Calculated properties

Formula  Case  Functional  Remark  q_Bader(attacked Y) [e]  q_Bader(leaving O) [e]  net atomic charge of the molecule's N from Bader analysis [e]  net Bader charge on the transferring H [e]
Y2O3 in non-crystalline form  reaction Y-O + NH3 → Y-NH2 + H-O of one molecule with one Y-O bond, transition state, at a typical 2.16 Å Y–O bond, attacked Y bonded to 6 O, leaving O to 4 Y at 87°, 100° and 105° to the bond  r2SCAN+rVV10  a learned potential made the glass; other bonds change too; the attacked bond doesn't fully break  2.18  -1.43  -1.48  0.50